Computed values

Compound & Symmetry & System & Functional & Remark & Result \\
\hline
Ge$_{3}$As$_{2}$Se$_{6}$ (01$\bar{1}$8) surface & No. 166 & a half layer of Ge termination above Se, Ge, Se and As & r2SCAN+rVV10 & - & isotropic surface stress f (tensile positive) -0.5 N/m \\
Heusler Ni$_{2}$MnSn (111) surface & - & Ni termination above Sn & r²SCAN & - & work function φ 4.31 eV \\
TiNbC$_{2}$ (001) surface & No. 123 & TiC termination above NbC & r²SCAN & - & work function φ 4.10 eV \\
Mn7Pd9 & I4/mmm & dilute Ru solute & r²SCAN & it replaces Pd & dissolution enthalpy under solute-saturated conditions 1.03 eV; solute relaxation volume -1.6 Å³ per solute atom; μ$_{solute}$ -1.7 μB \\
defect spinel Zn$_{2}$Ti$_{3}$O$_{8}$ & - & titanium self-interstitial (Ti$_\text{i}$) & HSE & - & transition level (4+/3+) above E$_{v}$ 2.95 eV; transition level (4+/3+) below E$_{c}$ 1.47 eV; triple donor level (3+/2+) above E$_{v}$ 3.70 eV; triple donor level (3+/2+) below E$_{c}$ 0.71 eV; double donor level (2+/+) above E$_{v}$ 3.92 eV; double donor level (2+/+) below E$_{c}$ 0.50 eV \\
Bi$_{2}$RuO$_{6}$ (001) surface & No. 12 & Bi termination above O & r²SCAN & - & isotropic surface stress f (tensile positive) 1.0 N/m \\
Zr$_{5}$CN$_{4}$ (0001) surface & No. 166 & a half layer of Zr termination above N, Zr, N and Zr & r²SCAN & - & surface energy σ 2.90 J m⁻² \\
ZnSnAsP & No. 24 & tin vacancy (V$_\text{Sn}$), growth conditions most conducive to defect formation & r2SCAN with HSE06 band edges & - & formation energy in the -4 charge state with the Fermi level at the valence band maximum 7.22 eV \\
ordered zinc-blende Si$_{0.5}$Ge$_{0.5}$ & - & diffusion of interstitial hafnium, charge state +1, unpaired electrons: 3 & RPA+ on r2SCAN's orbitals & If the spin changes on the way, to 1 unpaired electrons, the barrier in r2SCAN could be as low as 1.88 eV; If the spin changes on the way, to 1 unpaired electrons, the barrier in HSE06 could be as low as 1.95 eV & three-dimensional diffusion barrier 2.22 eV \\
V$_{3}$Cr$_{2}$Ga (101) surface & No. 123 & 0.5 Cr (out of VCr) termination above VCr$_{0.5}$ (out of VCr) and VGa & r²SCAN & - & Δz of surface Cr (positive away from the slab center) -0.12 Å \\
LaSeCl (101) surface & No. 62 & Cl termination above La & r2SCAN+rVV10 & - & surface energy σ 0.70 J m⁻² \\
Ag2SnTe2Se & Cmc21 & Ag vacancy & DD-RSH-CAM & - & acceptor ionization energy (0/-) 0.08 eV; acceptor level (0/-) below E$_{c}$ 0.59 eV \\
SrHgPb (10$\bar{1}$2) surface & No. 186 & Hg termination above Pb and 2 Sr and, on the other side, Pb termination above Hg and 2 Sr & r²SCAN & - & surface energy averaged over both terminations 0.53 J m⁻²; mean tensile surface stress averaged over in-plane directions 0.5 N/m \\
NiP (100) surface & No. 36 & NiP termination above Ni & r²SCAN & - & work function φ 5.18 eV \\
SrCuScSe$_{3}$ & No. 11 & interstitial hydrogen atom (H$_\text{i}$), growth conditions most conducive to defect formation & r2SCAN with HSE06 band edges & - & formation energy in the +1 charge state with the Fermi level at the valence band maximum 1.28 eV; formation energy in the 0 charge state with the Fermi level at the valence band maximum 2.39 eV; formation energy in the -1 charge state with the Fermi level at the valence band maximum 3.15 eV \\
LiCuCO$_{3}$ & No. 14 & oxygen self-interstitial (O$_\text{i}$), growth conditions most conducive to defect formation & r2SCAN with HSE06 band edges & further charges may be stable & formation energy in the -2 charge state with the Fermi level at the valence band maximum 4.86 eV \\